Simulation summary

Compound; Space group; Case; Functional; Remark; Result; measured
Hf4C2N; F222; -; PET-OMat-S (machine-learned potential); -; enthalpy of mixing ΔH_mix from the I4/mmm end members Hf4N3 and Hf4C3 -24.23 meV/atom; -
GaB2AsSb2; P3m1; zinc atom occupying a boron lattice site (next to 3 As and 1 Sb), 1 out of 8; PBE; -; "lattice parameter a 3.839 Å; lattice parameter c 9.792 Å; mean distance between the dopant and its 4 nearest neighbours 2.483 Å; relative change in volume per atom 3.317 %"; -
Hf2Ti2CN3; R-3m; neutral C vacancy, 32-atom cell; PBEsol; -; "mean outward NN displacement Δr around the defect 0.114 Å; maximum change in position of a host atom 0.115 Å"; -
Co3Re; Imm2; -; PET-OMat-S (machine-learned potential); -; K0 239 GPa; -
SnP3; R-3m; (10-11) surface, 16.3 Å film; PET-OMat-S (machine-learned potential); -; surface energy γ 0.28 J/m²; -
SnF2; P41212; (001) surface, 10.6 Å film; HSE03; -; theoretical bandgap energy 4.12 eV; -
SnSi7C6Ge2; Pm; neutral carbon vacancy (site 5 of 6), 32-atom simulation cell; PBEsol; -; N(E) within ~0.4 eV of EF 0.118 states/eV per atom; -
BaNi2As2; C2/m; (001) facet, slab thickness = 11.7 Å; optB88-vdW; -; workfunction 4.38 eV; -
α-Ga2O3; R-3c; (10-11) surface, 8.3 Å film; PBEsol; -; theoretical bandgap energy 1.97 eV; bulk Ga2O3 (α, corundum, R-3c): band gap 5.1 eV
CaZrTa2O8; C2; neutral oxygen vacancy (site 2 of 4), 24-atom cell, chemical potentials of the pure elements; PBEsol; doubtful; formation energy 5.90 eV; -
Cu2WP2Cl2; -; isolated sheet; PBEsol0; doubtful; ionization potential (IP) 5.43 eV; -
Hf2S2SeTe; P3m1; zirconium atom occupying a hafnium lattice site (6-fold site), 1 out of 8; rVV10; -; energy of substitution -0.09 eV; -